Computed values

1. bare Ru(0001) versus hydroxylated monoclinic ZrO2(-111), with 4.5 bridging OH per nm², initial uptake of bis(ethylcyclopentadienyl)ruthenium after the inhibitor trimethoxy(propyl)silane (100 Pa; a layer with a one-molecule gap in each cell wherever it stays), precursor at 10 Pa: transition-state theory on r²SCAN+rVV10 (no better than guessing on published processes) (remark: this method missed its lab check on sticking probabilities; first steps on ideal surfaces, not a film's selectivity; this approach missed its lab check on selectivity; uptake on ZrO2 may be too low) lg of the substrate-to-substrate uptake rate ratio, Ru(0001) divided by ZrO2, T = 150 °C 27.7, lg of the substrate-to-substrate uptake rate ratio, Ru(0001) divided by ZrO2, T = 250 °C 23.5, lg of the substrate-to-substrate uptake rate ratio, Ru(0001) divided by ZrO2, T = 350 °C 20.6